Simulation summary

When Ba₂O₉Sn₃Sr (P4/mmm) is calculated with PBEsol, the volume is 13.8 Å³ per atom.

We ran PET-OMat-S (machine-learned potential) on C₃Ge₃Si₄ (R3m) and found that its bulk modulus is 107 GPa.

When Al₄BaPbSe₄Te₄ (C222) (in the unit cell of BaCaAl₄Se₄Te₄) is calculated with r²SCAN, the onset of strong absorption (10 per μm) is 2.860 eV, the reflectance at 589 nm is 24.99 %, the refractive index at 589 nm is 2.999, the extinction coefficient at 589 nm is 0.000, the refractive index at 193 nm is 1.840 and the extinction coefficient at 193 nm is 2.066.

We ran r²SCAN on La₂Mg₄PtZn (Amm2) and found that its elastic Debye temperature is 254.9 K.

When ORb₂ (R3̄m) is calculated with SevenNet-0 (machine-learned potential), the elastic constant C11 is 27.71 GPa, the elastic constant C12 is 5.49 GPa, the elastic constant C13 is -0.01 GPa, the elastic constant C33 is -0.01 GPa and the elastic constant C44 is 0.00 GPa.

When inverse spinel Mg₂O₄Ti (Imma) ((010) in-plane biaxial strain of -3%) is calculated with PBEsol, the volume is 10.3 Å³ per atom.

We ran HSE12s on CoNiPtSi₆ (P3m1) and found that its density of states within about 0.2 eV of the Fermi level is 0.126 states/eV per atom.

When CuFeSe₃ (R3̄) is calculated with TASK, the density of states within about 0.2 eV of the Fermi level is 0.617 states/eV per atom and the largest spin moment on one atom is 2.696 μB.

When Ag₃AuO₈Zn₂ (P1̄) is calculated with evGW0@r²SCAN, the theoretical band gap is 2.11 eV.

We ran vdW-DF2 on CrGaF6 (P-3) and found that its largest spin moment on one atom is 2.775 μB.

We ran PBEsol on B₄Hf₃ (Immm) (at 5 GPa) (remark: doubtful: the average over energy may be far from the value at the Fermi level itself, and can even change the other way) and found that its density of states within about 0.2 eV of the Fermi level is 0.384 states/eV per atom.

When Pt₃Se₇TeZr (P3m1) is calculated with GFN1-xTB (tight binding) (remark: doubtful: it relaxed to a cell whose proportions differ from the given one's by over 8%), the density of states within about 0.4 eV of the Fermi level is 0.692 states/eV per atom.

When Cd2Au2AsSb (P3m1) is calculated with HSE06 (remark: doubtful: it includes the strain energy of another functional's geometry), the formation energy is -0.02 eV per atom.

We ran PBEsol on Nb2MoIr3Co6 (Pmmm) (-2.4% biaxial strain in the (001) plane) and found that its volume is 12.2 Å³ per atom.

We ran rev-vdW-DF2 on AgZnBi (Cmcm) and found that its density of states within about 0.2 eV of the Fermi level is 0.342 states/eV per atom.

When Mg₂Nb₂O₈Sr (R3m) is calculated with HSE06, the formation energy is -2.68 eV per atom.